First-principles data

When Ag2 Cd1 Ge1 S3 Se1 (space group Cm) is calculated with PET-OMat-S (machine-learned potential), the volume is 24.5 Å³ per atom.
When Br4 I2 In1 Na1 Sr2 (space group P1) (at 0.5 GPa) is calculated with HSE06 hybrid DFT, the volume is 39.0 Å³ per atom.
We ran HSE06 hybrid DFT on Ir2 Ni1 Zr1 (space group P4/mmm) and found that its volume is 14.5 Å³ per atom.
We ran r2SCAN meta-GGA on Ag1 Al1 Br6 Rb2 (space group Fm3̄m) (on the lattice of Rb2AgAlCl6) and found that its static permittivity is 7.0.
When Cd1 Ir1 Rh1 Ti1 (space group F4̄3m) is calculated with HSE12, the lowest optical phonon at the zone centre (negative if imaginary) is 175.2 cm⁻¹.
When Mg2SnSiAs4 (space group I-4) is calculated with DFT (PBEsol), the bulk modulus is 56 GPa.
We ran OFR2 on Mg2ZnCdTe4 (space group Pm) (+2.4% biaxial strain in the (001) plane) and found that its theoretical band gap is 1.57 eV.
We ran r²SCAN+rVV10 on Pt3 Rh1 (space group P6̄m2) and found that its volume is 14.9 Å³ per atom.